pristine Rh(111), surface Rh atom (bonded to 9 Rh, and to Al of the adsorbate; level with the adsorbate-free surface's top heavy atom) beside intact adsorbed AlMe2Cl, surface coverage 1.01 nm⁻² by RPBE ΔSCF on r²SCAN+rVV10 geometries (remark: its lab check passed, but had no case like this; partly dissociated, with a bond stretched by over 18%; at best metastable, as a reacted form is lower) => Rh 3d5/2 BE (vs. EF, one-point calibration to experiment) 306.81 eV, ΔEB(Rh 3d5/2) relative to the substrate line -0.41 eV